With optPBE-vdW, we obtain for a Zn₆TaTi₂(10-10) slab in #191 (6.3 Å thick layer) (remark: doubtful: it includes the strain energy of another functional's geometry) a surface energy of 1.6 J/m².

Calculations on a Pt₂RuSc₃(10-10) slab in #164 (3.9 Å thick layer) with HSE06 (remark: doubtful: it includes the strain energy of another functional's geometry) yield a surface energy of 1.8 J/m².

With MS1, we obtain for the (100) surface of ThRuSi3 in I4mm (8.4 Å film) (remark: doubtful: it includes the strain energy of another functional's geometry) a surface energy of 1.5 J/m².

With HSE06, we obtain for a Ni₂CoMoSi₅(100) slab in #44 (3.8 Å thick layer) (remark: doubtful: it includes the strain energy of another functional's geometry) a surface energy of 1.8 J/m².

Calculations on a SnPbMgSe₃(11-20) slab in #156 (10.3 Å thick layer) with PET-OMAD-S (machine-learned potential) yield a surface energy of 0.5 J/m².

Calculations on the (100) surface of Y2Au2Bi in P4/mbm (11.8 Å film) with r²SCAN+D3(BJ) yield a surface energy of 1.3 J/m².

With TPSS, we obtain for a PtRb₂H₆(110) slab in #225 (11.9 Å thick layer) (remark: doubtful: it includes the strain energy of another functional's geometry) a surface energy of 0.2 J/m².

With SOGGA, we obtain for an In₅Se(010) slab in #8 (3.8 Å thick layer) (remark: doubtful: it includes the strain energy of another functional's geometry) a surface energy of 0.5 J/m².